[PBEsol] merenskyite (palladium ditelluride): density of states within about 0.2 eV of the Fermi level = 0.490 states/eV per atom
[LDA (VWN)] IrPt, (010) film, about 8 Å thick, with Ag for the outermost Ir: density of states within about 0.2 eV of the Fermi level = 1.093 states/eV per atom
[MS2] CoPtGeSi(100) (P2_1), 14.4 Å thick layer: density of states within about 0.2 eV of the Fermi level = 0.512 states/eV per atom
[LDA] ZnSiCS (R3m), sheet, 2-layer: density of states within about 0.2 eV of the Fermi level = 0.234 states/eV per atom
[optB88-vdW] TiSnSe4 (P2/m), sheet, number of layers: 1: density of states within about 0.2 eV of the Fermi level = 0.240 states/eV per atom
[PBEsol] fluorite-type PtSn2(111), 3.8 Å thick layer: density of states within about 0.2 eV of the Fermi level = 0.747 states/eV per atom
[PBE] HfZrTiN3 (Imm2), (010) surface, 9.0 Å film: density of states within about 0.2 eV of the Fermi level = 0.480 states/eV per atom
[PW91] C49 hafnium disilicide(110) (Cmcm), 3.6 Å thick layer (remark: doubtful): density of states within about 0.2 eV of the Fermi level = 0.627 states/eV per atom
[PBE] TaNbN(100) (P4/nmm), 6.3 Å thick layer: density of states within about 0.2 eV of the Fermi level = 0.791 states/eV per atom
[PBEsol] NbTiO4(100) (Cmmm), 6.7 Å thick layer: density of states within about 0.2 eV of the Fermi level = 0.481 states/eV per atom
[PBEsol] CoCuGe2 (Pmn21), (100) surface, 7.0 Å film: density of states within about 0.2 eV of the Fermi level = 0.667 states/eV per atom
[LDA] Ag2PdSn(001) (Pmmn), 10.3 Å thick layer: density of states within about 0.2 eV of the Fermi level = 0.336 states/eV per atom
[PBE] GeBiTe2(110) (P2/m), 12.3 Å thick layer (remark: doubtful): density of states within about 0.2 eV of the Fermi level = 0.237 states/eV per atom
[PBEsol] Pt2Mo-type VNi2 (Immm): density of states within about 0.2 eV of the Fermi level = 0.847 states/eV per atom, mean Fermi velocity = 3.508 10⁵ m/s
[PBE+D3(BJ)] rocksalt lutetium monosulfide(110) (Fm-3m), 9.4 Å thick layer: density of states within about 0.2 eV of the Fermi level = 0.708 states/eV per atom
[PW91] FeCoPd2(110) (Pmmm), 6.6 Å thick layer: density of states within about 0.2 eV of the Fermi level = 1.018 states/eV per atom, spin polarisation near the Fermi level = -79.54 %, largest spin moment on one atom = 3.266 μB
[LDA] TaTiRu2, (110) film, about 9 Å thick, with Ni for the outermost Ru: density of states within about 0.2 eV of the Fermi level = 1.078 states/eV per atom
[PBEsol] MoFe(010) (Cmme), 6.3 Å thick layer: density of states within about 0.2 eV of the Fermi level = 0.969 states/eV per atom, spin polarisation near the Fermi level = -15.22 %, largest spin moment on one atom = 2.320 μB
[LDA] TiGeSi (F222): density of states within about 0.2 eV of the Fermi level = 0.373 states/eV per atom
[WC] W2MoSi6 (Fmmm), (100) surface, 6.8 Å film: density of states within about 0.2 eV of the Fermi level = 0.679 states/eV per atom
[PBE] PdNi(11-20) (R-3m), 5.4 Å thick layer: density of states within about 0.2 eV of the Fermi level = 1.762 states/eV per atom, spin polarisation near the Fermi level = -82.27 %, largest spin moment on one atom = 0.944 μB
[PBE] gold (Au) (Fm-3m), (111) facet, 11.8 Å thick layer: density of states within about 0.2 eV of the Fermi level = 0.306 states/eV per atom
[WC] titanium monosilicide (TiSi) (Cmmm), (010) facet, 12.6 Å thick layer: density of states within about 0.2 eV of the Fermi level = 0.687 states/eV per atom
[PBE] L10 CoPt(110), 11.3 Å thick layer: density of states within about 0.2 eV of the Fermi level = 1.256 states/eV per atom, largest spin moment on one atom = 2.041 μB
[PBEsol] GaVC2(11-20) (P3m1), 8.4 Å thick layer: density of states within about 0.2 eV of the Fermi level = 0.378 states/eV per atom
[r2SCAN] pyrite-type silicon diphosphide(001) (Pa-3), 5.7 Å thick layer: density of states within about 0.2 eV of the Fermi level = 0.081 states/eV per atom
[PBE] MnP-type molybdenum monoarsenide(110), 8.9 Å thick layer: density of states within about 0.2 eV of the Fermi level = 0.682 states/eV per atom
[PBE] InGa4(100) (P4/nbm), 11.4 Å thick layer: density of states within about 0.2 eV of the Fermi level = 0.424 states/eV per atom
[PBEsol] Cr2AlAs (P2_1): density of states within about 0.2 eV of the Fermi level = 0.918 states/eV per atom, spin polarisation near the Fermi level = 16.22 %, largest spin moment on one atom = 1.172 μB
[LDA] β-MoNi4(110), 8.1 Å thick layer: density of states within about 0.2 eV of the Fermi level = 1.200 states/eV per atom
[LDA] LiZn3(0001) (P6_3/mmc), 4.4 Å thick layer: density of states within about 0.2 eV of the Fermi level = 0.433 states/eV per atom
[PBE] simple cubic germanium(111), 4.6 Å thick layer (remark: doubtful): density of states within about 0.2 eV of the Fermi level = 0.437 states/eV per atom